Simulation summary

1. Ni₂O₃ (R3̄): DFT-r2SCAN density 6.14 g/cm³, cohesive energy 4.65 eV/atom; vs measured: Ni2O3 (phase not stated): density 4.83 g/cm³
2. NaNi2AlO6 (C2/m): DFT-r2SCAN bulk modulus 78 GPa
3. BaB₂O₄ (Pbcn): DFT-HSE06 calculated band gap 6.46 eV; vs measured: BaB2O4 (β, R3c): band gap 6.2 eV (single crystal, 298 K, direct)
4. Bi₂B₃Br₃ (P1): r2SCAN+rVV10 bulk modulus 13 GPa
5. BaZrRuGeO(001) slab (P4/nmm): DFT-r2SCAN work function 2.62 eV
6. MnPd₂(013) slab (Pnma): DFT-r2SCAN surface energy 1.57 J/m²
7. In₂Ga₇Te₉(001) slab (C2/m): r2SCAN+rVV10 surface energy 0.09 J/m²
8. LuSc₂P₃(011̄2) slab (P3̄m1): DFT-r2SCAN surface energy 0.85 J/m²
9. AgCuCdSiSe₄ (I4̄): DFT-r2SCAN formation energy -0.45 eV per atom
10. NbCoGe (Pnma): DFT-r2SCAN volume 14.0 Å³ per atom
11. TaNbSi₂Sb₂ (P4mm): DFT-r2SCAN mean surface energy of the equilibrium shape 1.32 J/m², share of the equilibrium shape on its main form of face 36 %, flatness of the equilibrium shape 1.74, elongation of the equilibrium shape 1, sphericity of the equilibrium shape 0.89, formation energy of a 5 nm particle -0.189 eV per atom
12. Y₂PtGe₆ (Cmce): DFT-r2SCAN density 7.52 g/cm³, energy above competing phases -14 meV/atom, cohesive energy 4.79 eV/atom, states at Fermi level 0.18 per eV per atom